Calculated properties

Task: estimate the hybrid DFT (HSE06) result for KNa2TlBrCl3 (space group Pm) (-3% biaxial strain in the (001) plane).
Answer: calculated VBM–CBM gap 4.32 eV

Task: estimate the WC result for Nb$_{4}$Ta$_{3}$Zr (space group No. 123).
Answer: calculated VBM–CBM gap 0.00 eV

Q: What does EV93 give for GeGaSbSe (space group P3m1)?
A: The calculated VBM–CBM gap is 0.56 eV.

Q: What does WC give for IrPdSrGe$_{2}$ (space group No. 119)?
A: The calculated VBM–CBM gap is 0.00 eV.

Q: What does DFT (r2SCAN) give for AgPdNi$_{3}$ (space group No. 15)?
A: The calculated VBM–CBM gap is 0.00 eV.

Task: estimate the WC result for Pb$_{2}$NiZnY (space group No. 119).
Answer: calculated VBM–CBM gap 0.00 eV

Q: What does hybrid DFT (HSE06) give for Zn$_{3}$Mg$_{3}$S$_{2}$Se$_{4}$ (space group No. 8)?
A: The calculated VBM–CBM gap is 3.00 eV.

Task: estimate the HISS result for cadmium(II) sulfide (CdS) (space group No. 152) (remark: doubtful: this method may have relaxed the cell to another structure than the given one).
Answer: calculated VBM–CBM gap 2.06 eV
Experimentally, CdS (hexagonal, P63mc) has a band gap of 2.42 eV.

Q: What does hybrid DFT (HSE06) give for MgCdCu (space group P4/nmm)?
A: The calculated VBM–CBM gap is 0.00 eV.

Q: What does DD-r²SCANH give for ZnBeS$_{2}$ (space group No. 115)?
A: The calculated VBM–CBM gap is 4.60 eV.

Q: What does WC give for Al$_{5}$Mo (space group No. 38)?
A: The calculated VBM–CBM gap is 0.00 eV.

Q: What does TASK give for Ga$_{6}$InP$_{7}$ (space group No. 160) (under an applied pressure of 6 GPa)?
A: The calculated VBM–CBM gap is 1.85 eV.